Calculated properties

Calculations on Ga migration by the vacancy mechanism in RhAl (Pm-3m) (on Al's site, paired with a vacancy of Al, rich limits set by the pure elements or spontaneous vacancies, ignoring other compounds) with optB86b-vdW on r2SCAN geometries (remark: the same calculation in r2SCAN missed its lab check; diffusion in real samples may be far faster) yield a diffusion activation energy at the equilibrium vacancy concentration under Rh-rich conditions of 1.88 eV and a diffusion activation energy at the equilibrium vacancy concentration under Al-rich conditions of 3.61 eV.
Calculations on the Li-N pair (Li_Mg–N_O) in magnesium oxide (MgO) (charge +3, spin 1/2, about Cs symmetry, nucleus: Mg with 5 O at 1.95 to 2.14 Å and 1 N at 2.34 Å, 2.34 Å from the atom with the most spin, mean of 2 alike) with HSE06 yield a magnesium-25 quadrupole coupling constant eQV_zz/h of 7.00 MHz, a η_Q of 0.28, a N↑ − N↓ in the atom's Voronoi cell of 0.005 electrons, a local s-channel spin population (PAW-sphere projection) of -0.001 electrons and a d-projected spin magnetization within the atom's PAW sphere of 0.001 electrons.
With HSE06, we obtain for an In-for-Al substitution (In_Al) in sapphire (Al₂O₃) (spin-polarized, total moment 1 μB at charge state -1 and 0 μB at charge state -2) (remark: one charge is never the lowest (negative U); such values missed their lab check) a free-to-bound emission linewidth at 0 K (hole capture in charge state -2) of 0.67 eV.
With PBEsol on HSE06 geometries, we obtain for the In-Mn pair (In_Ga–Mn_Ga) in gallium nitride (GaN) (charge +2, spin 1, about C1 symmetry, nucleus: Mn with 4 N at 1.78 to 1.82 Å, part of the defect and with the most spin) (remark: transition-metal guests' couplings missed their lab check; the orbital term is left out, and may be large) an isotropic part of the manganese-55 hyperfine interaction of -83.6 MHz and a ⁵⁵Mn anisotropic hyperfine coupling b (A∥ = a + 2b) of 2.33 MHz.
Calculations on an added F atom (bonded to 2 Ga at 1.93 to 1.99 Å with an angle of 102°; 2.2 Å into the amorphous InGa3Zn2O8 from the interface) at an O vacancy with added 2 F (charge 0; 2.4 Å into the amorphous InGa3Zn2O8 from the interface) in a stack of amorphous InGa₃Zn₂O₈ capped with amorphous HfO₂ with PBEsol ΔSCF on HSE06 geometries (remark: atoms' shifts narrowly missed their lab check; one small model of the interface) yield a F 1s core-electron binding energy (CEBE) relative to E_v of amorphous InGa₃Zn₂O₈, after one-point calibration to experiment of 683.35 eV.
With HSE06 on r2SCAN geometries, we obtain for an In atom (bonded to 5 O at 2.09 to 2.22 Å) in amorphous mixed oxide of indium, gallium and zinc in the atomic proportions 2:1:3 (quenched structure 3, no defects) (remark: such values missed their lab check, which had only other elements; a learned potential made the glass) a ¹¹⁵In nuclear quadrupole coupling constant (C_Q) of 72 MHz.
With r2SCAN on HSE06 geometries, we obtain for the N-N pair (N_O–N_O) in zircon (O₄SiZr) (charge -1, spin 1/2, about C1 symmetry, nucleus: O with 1 Si at 1.63 Å and 2 Zr at 2.13 to 2.26 Å, 2.81 Å from the atom with the most spin) (remark: this charge is never the stable one; the sign means little, as η is near 1) a ¹⁷O quadrupolar coupling constant C_Q of -2.45 MHz.
Calculations on interstitial oxygen near the interface of SiO₂ with Si₀.₇₅Ge₀.₂₅(110) pseudomorphically strained to Si (d = 3.3 Å from interface 1 into a-SiO₂, bonding: 2 Si (q = 0), 2 Si (q = -2)) with r2SCAN (remark: one site in one model; its rebonding leaves an atom further out short of a bond; not converged with the cell's size; the same calculation in HSE06 missed its lab check) yield an effective electron correlation energy, U_eff, of the defect in charge state -1 of 0.62 eV.
Calculations on bulk InN (P63mc) in which silicon occupies 6.25% of the indium positions (impurity density 2.0×10²¹ cm⁻³) (periodic neutral impurities, r2SCAN lattice of the undoped host, spin-orbit coupling neglected) with r2SCAN (remark: not checked against measurements) yield a free-electron-to-donor ratio n/N_D of 1.
Calculations on nitrogen vacancy (V_N) in the vicinity of the Si₃N₄/GaN(1-100) interface (3-coordinated site (all Si) in amorphous Si₃N₄, 1.3 Å away from interface 2) with TASK (remark: one site in one model; not converged with the cell's size; the same calculation in HSE06 missed its lab check) yield an effective electron correlation energy, U_eff, of the defect in charge state 0 of -0.69 eV.
Calculations on a surface O atom (bonded to H and 3 Y; 0.5 Å below the adsorbate-free surface's top heavy atom) beside reacted acetic acid (split into C2H3O2 (on Y) and H (on O)) on bixbyite-phase Y₂O₃ (111) surface after fluorination (3.1 × 10¹⁴ bridging F atoms/cm²) (0.52 nm⁻² coverage) with r2SCAN ΔSCF on r2SCAN+rVV10 geometries (remark: its lab check passed, but had no case like this; other products may be lower) yield a binding energy E_b of the oxygen 1s level with respect to the vacuum level of the surface without adsorbates (calibrated to one measured line) of 536.68 eV, an oxygen 1s core-electron binding energy shift (ΔCEBE) from the same level in the substrate of 2.70 eV, an initial-state contribution to the substrate-referenced oxygen 1s binding-energy shift of 1.44 eV and a final-state component of the O 1s CLS (referenced to the substrate line) of 1.26 eV.
Calculations on an ordered monolayer of the alkene C9H10 (Ge-H* + R-CH=CH2 → Ge-CH2CH2R*, R = benzyl) on dimerized Ge(100)-(2×1) with each dimer atom's dangling bond saturated by one H (3.13 molecules/nm², 2 per cell) with rev-vdW-DF2 (remark: this kind of calculation missed its lab check) yield a ML thickness (top atom of uncoated substrate to top atom of film, leaving out H) of 6.0 angstrom.
With ωB97M-V//ωB97X-D3(BJ), we obtain for gaseous NiMe2(tmeda) (name: dimethyl(tetramethylethylenediamine)nickel) a Ni 3d component of the MO hosting the attached electron after dissociation of the anion of 65 %, a Ni 4s component of the MO hosting the attached electron after dissociation of the anion of 28 % and a root-mean-square radius of the orbital occupied by the excess electron in the dissociated anion of 1.4 angstrom.
Calculations on the aqueous-phase attack of the H₂F₃⁻ ion that cleaves the Si–N bond of Si(NH₂)(OH)₂-NH₂ (a cluster representing silicon nitride) (microsolvated by 3 extra waters, 1 mol/L etchant, associative route, not the most favorable path found) with DLPNO-CCSD(T)/CBS//B3LYP-D4 plus ωB97M-V/SMD solvation (remark: this method missed its lab check; ωB97M-V's Si-N barriers are far below those from measured etch rates) yield a largest free energy barrier at 25 °C measured from the reactants or any preceding minimum of 38.0 kJ mol⁻¹.
With HSE06, we obtain for interstitial C close to the interface of a nitrided SiO₂ layer on 4H-SiC(11-20) (in a-SiO₂ 0.1 Å from interface 2, nearest neighbours 1 H + 1 N + 1 Si when q = +2, 1 O + 2 Si when q = -2) (remark: one site in one model; one charge is only metastable; includes a wider rearrangement of the stack; its rebonding leaves an atom further out short of a bond; the defect moves or rebonds away from this site; this method missed its lab check; includes rebonding) a total mass-weighted displacement, 0/-1 of 21.2 amu^½ Å.
Calculations on Ag on Si's site in Mo3Si (Pm-3n) (rich limits set by the pure elements or spontaneous vacancies, ignoring other compounds) with r2SCAN (remark: not checked against measurements) yield an Ag impurity formation energy in the Mo-rich limit, referenced to bulk Ag of 1.48 eV and an Ag impurity formation energy in the Si-rich limit, referenced to bulk Ag of 2.81 eV.
Calculations on Cl trapped at a vacancy of Nb in niobium nitride (Nb₄N₃) (I4/mmm) (lowest in energy of the symmetry-distinct Nb sites, Cl coordination: 5 Nb + 8 N) with RPBE on rescaled r2SCAN geometries (remark: not checked against measurements) yield an E_b of interstitial Cl to the vacancy (no ZPE, E_b > 0 for attraction) of 2.58 eV and a trapping energy of interstitial chlorine at the vacancy (positive if trapping is favourable, including r2SCAN zero-point energy) of 2.58 eV.
With ωB97M-V//ωB97X-D3(BJ), we obtain for the gas-phase dissociation ScCl2(NHtBu) → ScCl(NHtBu) + Cl (remark: not checked against measurements) a bond strength (BDE, 0 K) of 5.34 eV.
Calculations on the band of the skeletal bend at CH bonded to two C and Ir (the 4th highest in wavenumber of 4 such; 2 modes per cell) at the reacting site after the step RuCp2 → Ru(C5H5)* + C5H5* on Ir(111) with 0.25 ML of O in fcc hollows, (2×2) (lateral cell size 1.0 nm²) with r2SCAN+rVV10 (remark: the product may have lower forms) yield an assigned motion's contribution to the vibrational band of 52 %.
With ωB97X-D3(BJ), we obtain for the transition state of the gas-phase addition MoO2Br2 + SiCl(CH3)3 → MoO(Si(CH3)3(O))Br2Cl (singlet-state reaction) a r_Si–Cl (breaking bond) of 2.47 angstrom, a MBO of the breaking Si–Cl bond of 0.48, a forming Mo–Cl bond length of 2.48 angstrom, a Mayer bond order (MBO) of the Mo–Cl bond being formed of 0.65, a forming Si–O bond length of 1.98 angstrom and a Mayer bond order (MBO) of the Si–O bond being formed of 0.48.
With r2SCAN, we obtain for an O atom (bonded to 1 Ga and 2 Zn; 3.79 Å from the defect) at an O vacancy holding two H (charge 0; as two H on metals; the missing O was bonded to 2 Ga and 1 Zn; nearest metals Zn at 1.7 Å, Ga at 2.3 Å, Ga at 2.3 Å, Zn at 3.4 Å and Ga at 3.4 Å) in amorphous gallium-zinc oxide (1:2 Ga:Zn) (remark: such values missed their lab check; a learned potential made the glass) a ¹⁷O NMR quadrupolar coupling parameter C_Q of 4.36 MHz and an asymmetry parameter η of the electric field gradient tensor of 0.31.
With r2SCAN, we obtain for an O atom (bonded to 3 Ga; 3.01 Å from the defect) at interstitial H (charge -1; as a hydroxyl; nearest metals Ga at 2.6 Å, In at 2.7 Å, Ga at 2.8 Å, Ga at 2.9 Å and Ga at 3.2 Å) in amorphous indium-gallium oxide (1:5 In:Ga) (remark: such values missed their lab check; a learned potential made the glass; metals trap two of the electrons, and in HSE06 such forms are almost never as stable as charge +1; includes a lasting rearrangement of the glass) a ¹⁷O NMR quadrupolar coupling parameter C_Q of 5.74 MHz and an asymmetry parameter η of the electric field gradient tensor of 0.22.
With HSE06 ΔSCF on r2SCAN+rVV10 geometries, we obtain for a Si atom (in C3H9ClSbSeSi; bonded to 3 C and Se) of the adsorbed product of the step O-SbCl2* + Se(SiMe3)2 → O-SbCl(Se(SiMe3))* + SiMe3Cl (earlier: SbCl3 binds at O-H and loses Cl as HCl) on SiO₂(101) (α-cristobalite, single SiOH: 4.9 nm⁻²) (0.61 nm⁻² coverage) (remark: not checked against measurements; the product may have lower forms; less sure, as electrons probably drifted into a level that the hole pulls down) a core-level Si 2p3/2 binding-energy shift (relative to Si bonded to 3 C and Se in gaseous Se(SiMe3)2) of -0.12 eV.
Calculations on diffusion of the interstitial F along the (211) twin boundary in θ-CuAl2 with PBEsol (remark: not checked against measurements) yield a migration activation energy E_a,m parallel to [01-1] of 1.35 eV, an E_a for in-plane migration perpendicular to [01-1] of 1.35 eV, a migration barrier along the easiest direction, referenced to bulk of 1.11 eV and a migration barrier in the easiest direction minus the bulk's, plus the segregation energy of 0.69 eV.
Calculations on SiH₃Cl* on Si-terminated NbSi₂(10-12) precovered by N(CH₃)₂* at 3.9 nm⁻² (simulation cell of 1.53 nm² in the surface plane) with optB88-vdW//rev-vdW-DF2 (remark: the same calculation in rev-vdW-DF2 missed its lab check on clean surfaces; an adsorbed state may be short-lived) yield an adsorption energy ΔE_ads (exothermic negative) of -0.42 eV.
With HSE06, we obtain for H_i near the a-La₂O₃/a-HfO₂ interface (depth of 5.2 Å in amorphous HfO₂ from interface 1, 1 O neighbor(s) in charge state +1, 3 Hf neighbor(s) in charge state -1) (remark: one site in one model) a total spin moment in charge state -1 of 0.00 μB, a minimum bond length at the H atom (H–Hf bond), charge state -1 of 1.954 angstrom and a net atomic charge on the H atom from IAO population analysis, charge state -1 of -0.25 e.
Calculations on the reaction Ge* + Hhfac(g) → Ge(hfac)* + H* (on O) at a top Ge atom (originally bonded to 5 O) on clean rutile GeO₂(110) surface (lateral cell area of 1.43 nm²) with HSE06-D3(BJ)//r2SCAN+rVV10 (remark: not checked against measurements; sensitive to the slab's thickness) yield a reaction energy for uptake of the ligand of -2.30 eV.
Calculations on the S-H pair (S_Si–Hᵢ) in Si (charge 0, spin 1/2, about C3v symmetry, nucleus: Si with 4 Si at 2.35 to 2.36 Å, 5.88 Å from the atom with the most spin, mean of 3 alike) with r2SCAN on HSE06 geometries (remark: the cell is far too small for this state) yield a N↑ − N↓ in the atom's Voronoi cell of 0.005 electrons.
With rev-vdW-DF2, we obtain for the band of the Al-C stretch of CH3 bonded to Al (mixed with the rock of CH3 bonded to Al; one mode per cell) at the reacting site after the step AlMe3 → AlMe2* + Me* on Ru(0001) covered by a quarter monolayer of hcp-hollow O in a (2×2) structure (lateral cell size 1.0 nm²) (remark: such values missed their lab check in r2SCAN+rVV10; the product may have lower forms) a harmonic wavenumber of 659 1/cm.
With r2SCAN on r2SCAN+rVV10 geometries, we obtain for a C atom (bonded to 2 H and O, and to 2 Mo of the surface) of intact adsorbed HCHO on adsorbate-free Mo(110) (0.89 nm⁻² coverage) an atoms-in-molecules (AIM) charge on C in the ground state of 0.03 e, a Bader charge of C with the core hole (hole charge included) of -0.73 e and a change in adsorbate Bader electron population from the ground state to the core-hole state (overestimates electron transfer) of 0.68.
With a mean-field microkinetic model on r2SCAN+rVV10//rev-vdW-DF2 (worse than guessing on published processes), we obtain for thermal ALD of Ni2Al3 on Al-terminated Ni2Al3(10-11) from Ni(CO)4, then Al(C2H5)3 (doses: 10 Pa for 2 s then 100 Pa for 10 s, with 5 s purges) (remark: this model missed its lab check; growth from the precursor alone may be false; the model has no sink for the precursor's carbon, so any that stays limits growth; unlimited, CVD-like growth from an endless supply of gas, with solid C favoured; not yet steady) a net number of Al atoms deposited per unit area per cycle at 300 °C of 62 atoms/nm² and a net number of Ni atoms deposited per unit area per cycle at 300 °C of 47 atoms/nm².
Calculations on the Ca-Zn pair (Ca_Al–Zn_Al) in aluminum nitride (AlN) (charge +1, spin 3/2, about Cs symmetry, nucleus: Al with 4 N at 1.86 to 1.90 Å, 1.9 Å from the atom with the most spin, mean of 2 alike, the higher in isotropic coupling's size of 2 such) with HSE06 (remark: a state with opposed spins is lower; the ground state is unsure; the isotropic part lacks core polarization) yield an isotropic hyperfine parameter a for ²⁷Al of -9.35 MHz and an axial part b of the aluminum-27 hyperfine interaction (A∥ = A_iso + 2b) of 0.30 MHz.